At the DFT-r2SCAN level, LiMnCrF6 (R3) shows a ΔH_f of -3.01 eV per atom.
According to DFT-r2SCAN, BaZnPH (P4/nmm) has a ΔH_f of -0.78 eV per atom.
At the DFT-PBE level, BaP2N4 (Imm2) shows a ΔH_f of -0.79 eV per atom.
According to DFT-PBE, Hf2NiCu (Amm2) has a ΔH_f of -0.30 eV per atom.
According to DFT-PBE, Nb2GeC MAX phase (P63/mmc) has a ΔH_f of -0.55 eV per atom.
At the DFT-r2SCAN level, Ba3Sc4O9 (R-3m) shows a ΔH_f of -3.52 eV per atom.
At the DFT-PBE level, Sc3As2 (P4/mbm) shows a ΔH_f of -1.14 eV per atom.
At the DFT-r2SCAN level, LaPdSi (P6_3/mmc) shows a ΔH_f of -0.97 eV per atom.
At the r2SCAN+rVV10 level, Li7Mn2AgBi4 (Cm) shows a ΔH_f of -0.38 eV per atom.
Experiment gives InI3 (P21/c) a formation enthalpy of -57 kcal/mol (298 K). At the r2SCAN+rVV10 level, InI3 (R-3) shows a ΔH_f of -0.62 eV per atom.
According to DFT-r2SCAN, MgAg3Ga2 (Immm) (spin-unpolarized) has a ΔH_f of -0.03 eV per atom.
According to r2SCAN+U, Rb2CaVF6 (Fm-3m) has a ΔH_f of -3.41 eV per atom.